MnCr2SnSe6 in R3
functional: DFT (PBEsol)
net spin moment: 0.91 Bohr magnetons per atom

trigonal RuNi₃Co₂ in P3m1
functional: r2SCAN meta-GGA
net spin moment: 1.01 Bohr magnetons per atom